Simulation summary

intermetallic Mo3Rh2Ni [P-6m2, no. 187] was studied in HSE06, where its softest optical mode frequency at q = 0 (negative if unstable) equals 69.52 1/cm.